DFT results

Crystal & Space group & System & Method & Remark & Result \\
\hline
ordered AlAs$_{0.5}$P$_{0.5}$ & P3m1 & - & DFT-PBE & - & compression modulus 75 GPa \\
RhBi2 & P21/c & +3% biaxial strain in the (001) plane & DFT (LDA) & - & density of states within about 0.4 eV of the Fermi energy 0.422 states/eV per atom \\
orthorhombic ZnGeN2 & Pna21 & +1.5% uniaxial strain along [010] & DFT-PBE & - & CBM effective mass 0.17 m_0 \\
ordered Hg$_{0.5}$Zn$_{0.5}$Se & P3m1 & - & DFT-PBEsol & doubtful & elastic stiffness c44 16.82 GPa; ν$_{H}$ 0.350; isotropic aggregate V$_{P}$ 3.419 km/s; shear sound speed (polycrystalline) 1.642 km/s; elastic-constant Debye temperature T$_{D}$ 186.5 K \\
ordered Sc$_{0.5}$Ga$_{0.5}$N & R$\bar{3}$m & - & PET-OMat-S (machine-learned potential) & - & enthalpy of formation -0.97 eV/atom \\
Si$_{8}$C$_{3}$Ge$_{5}$ & Pm & - & DFT-r2SCAN & - & shortest bond length from C to its first coordination sphere 1.907 Å; largest C–ligand distance in the first coordination shell 2.171 Å \\
Co$_{3}$PdGeSi$_{3}$ & R3 & uniaxial [0001] strain of -3.6%, laterally clamped & MACE-MPA-0 (machine-learned potential) & - & strain-induced change in total energy 18.31 meV/atom; stress along the uniaxial loading direction (positive for tension) -14.57 GPa \\
V$_{2}$W$_{2}$SSe$_{7}$ & P3m1 & - & r2SCAN+D3(BJ)-ATM & doubtful: it includes the strain energy of another functional's geometry & enthalpy of formation -0.76 eV/atom \\
B2 ZnY & - & - & revPBE & - & density of states within about 0.2 eV of the Fermi energy 1.127 states/eV per atom; average band velocity magnitude at E$_{F}$ 3.047 10⁵ m/s \\
Fe7Co & P2/m & -2% uniaxial strain along [010] & MEAM (force field) & - & average volume per atom 11.6 Å³/atom \\
CsH2PO4 & P21/m & +2.25% shear strain between [001] and [010] & DFT-PBEsol & - & ⟨d$_{NN}$⟩ 1.470 Å; shortest bond length from P to its first coordination sphere 1.517 Å; largest P–ligand distance in the first coordination shell 1.575 Å \\
ordered Ta$_{0.2}$Nb$_{0.8}$P & C2/m & - & DFT-PBEsol & - & density of states within about 0.2 eV of the Fermi energy 0.596 states/eV per atom \\